According to r²SCAN+U, V2O5 [Cmcm, orthorhombic] has a net magnetic moment of 0.00 μB/atom.